First-principles data

Within DFT-r2SCAN, Ge_N in wurtzite gallium nitride (total magnetic moment 2 μB for q = +3 and 3 μB for q = +2) (remark: one charge is never the lowest (negative U); the same atoms are lower as another defect; the spin is unsure; a lower electronic state was found; one charge would lose its carrier to a band; such energies were too low in their lab check) is found to have a vertical emission energy if radiative (electron capture at charge +3) of 0.50 eV and a vertical photoionization energy (hole release from charge +3) of 1.86 eV.
Within HSE06 on r2SCAN geometries, an O atom (bonded to 1 In, 1 Ga and 1 Zn; 3.83 Å from the defect) at interstitial H (charge -1; as a hydroxyl; nearest metals Ga at 2.3 Å, Zn at 2.5 Å, Zn at 2.6 Å, In at 3.0 Å and Zn at 3.1 Å) in InGaZnO4 (amorphous, quench rate = 3 K/ps) (remark: such values missed their lab check; a learned potential made the glass; it may ionize in a larger cell; metals trap two of the electrons, and in HSE06 such forms are almost never as stable as charge +1) is found to have a quadrupole coupling C_Q of ¹⁷O of 6.04 MHz.